## ULi$_2$Br$_6$ in P$\bar{3}$1c, No. 163
HISS results
remark: not the ground state
net magnetic moment: 0.22 μB/atom

## UAl2 in Fd-3m, Sr substituting for U, 1 in 8
PBEsol results
substitution energy: 0.27 eV

## Al$_2$TiSr$_3$O$_9$ in P$\bar{3}$m1, No. 164, neutral missing O atom (v$_{\mathrm{O}}$) (next to 2 Al), 45-atom supercell
r2SCAN results
mean outward shift of the defect site's first shell of neighbours: 0.220 Å
largest shift of a host atom: 0.221 Å

## NpCs$_2$Br$_6$ in Fm$\bar{3}$m, No. 225
HLE17 results
remark: doubtful: the cells may be in different spin or electronic states, so their differences needn't come from the stated change
largest spin moment on one atom: 3.659 μB

## Hg$_2$SO$_4$ in P2/c, No. 13, neutral missing S atom (v$_{\mathrm{S}}$), 28-atom supercell
r2SCAN+D3(BJ) results
largest shift of a host atom: 1.445 Å

## open-framework Si (Si24) in Cmcm, No. 63, substitutional W (W$_{\mathrm{Si}}$) (site 2 of 3), 1/36 substitution
r2SCAN+rVV10 results
net spin moment of the cell: 2 μB
largest spin moment on one atom: 1.179 μB

## NiY$_2$P in Amm2, No. 38
r2SCAN results
calculated band gap: 0.00 eV

## SnSe in P2$_1$/m, No. 11
rVV10 results
formation energy: -0.46 eV/atom
experimental value: SnSe (Pnma): formation enthalpy -21.7 kcal/mol, or -0.471 eV/atom (298 K, hot-zone calorimetry)

## Ni$_2$La$_3$Si$_3$(001) surface in Cmcm, No. 63, 7.6 Å thick
r2SCAN+rVV10 results
density of states within about 0.2 eV of the Fermi level: 1.245 states/eV per atom

## SnPb$_5$S$_5$Se in Pm, No. 6, neutral missing S atom (v$_{\mathrm{S}}$) (site 3 of 5), 24-atom cell, chemical potentials of the pure elements
PET-OMAD-S (machine-learned potential) results
formation energy: 2.05 eV

## Pd$_3$BaO$_4$ in Pm$\bar{3}$n, No. 223
MACE-MPA-0 (machine-learned potential) results
Poisson's ratio (Hill average): 0.298
longitudinal speed of sound in a polycrystal: 5.364 km/s
transverse speed of sound in a polycrystal: 2.875 km/s
elastic Debye temperature: 400.1 K

## HfSiO$_4$ in I4$_1$/amd, No. 141, Ir dopant on a Si site (Ir$_{\mathrm{Si}}$), 1/8 substitution
DD-PBE0 results
calculated widest gap near the Fermi level: 3.380 eV
calculated gap between filled and empty levels: 3.380 eV
net spin moment of the cell: 1 μB
largest spin moment on one atom: 0.474 μB
experimental value: undoped HfSiO4 (amorphous): band gap 6.0 eV

## SnS in I4/m, (110) surface, 11.8 Å film
HISS results
ionization energy: 5.92 eV
experimental value: SnS (Pnma): ionisation energy 4.71 eV (single crystal, 300 K, XPS)

## Cu$_4$Au$_2$Pt$_3$(001) surface in C2/m, No. 12, 15.6 Å thick
r2SCAN results
mean distance to the nearest neighbour: 2.595 Å
distance between the film's outermost nuclei: 14.37 Å
shortest distance between two atoms: 2.508 Å

## TaZr$_3$C$_2$N$_2$ in R$\bar{3}$m, No. 166, neutral missing N atom (v$_{\mathrm{N}}$), 32-atom cell, chemical potentials of the pure elements
r2SCAN+SOC results
formation energy: 3.38 eV

## PdBaCl$_4$(010) surface in Pbcn, No. 60, 12.4 Å thick
MACE-MPA-0 (machine-learned potential) results
surface energy: 0.17 J/m2